First-principles data

## a free-standing (101) film of 6 cation layers cut from rutile (P42/mnm) TiO2, 2×1 cell, with 2 × (O replaced by 2 F) on each face per 50 Å² cell
LDA on r²SCAN+rVV10 geometries results
remark: not checked against measurements; these methods wrongly put other TiO2 phases below rutile
energy relative to the bulk rutile (P42/mnm) phase and free HF and H2O at 0 K: 6.4 meV per cation